{"compound": "GaCu6Ge", "space_group": "P-6m2", "method": "r2SCAN", "wavelength (dip in reflectance) [nm]": 420, "reflectance (dip in reflectance) [%]": 47}
{"compound": "Ga12NiLa2", "space_group": "P4/nbm", "method": "r2SCAN", "wavelength (dip in reflectance) [nm]": 610, "reflectance (dip in reflectance) [%]": 58}
{"compound": "AgPd2Ba3", "space_group": "R-3c", "method": "r2SCAN", "wavelength (dip in reflectance) [nm]": 440, "reflectance (dip in reflectance) [%]": 33}
{"compound": "Ga3Ir2Ti3", "space_group": "P-62m", "method": "r2SCAN", "wavelength (dip in reflectance) [nm]": 420, "reflectance (dip in reflectance) [%]": 50}